Calculated properties

When the reaction Ru(PhEt)(Et-chd·H)* + H2 → RuH(PhEt)* + Et-chd·H2 on a-HfO2 with 6.7 OH groups per nm² after chemisorption of Ru(PhEt)(Et-chd) at a surface O-H site to form O-Ru(PhEt)(Et-chd·H)* (1.19 nm² cell) is calculated with r2SCAN+rVV10 (remark: not checked against measurements; one patch of a glass that a learned potential made; the precursor's own reaction is doubtful), the energy of the adsorbed products relative to the separated reactants is 0.70 eV, the reaction energy including product desorption, relative to the separated reactants is 0.94 eV and the energy of desorption of the volatile product is 0.25 eV.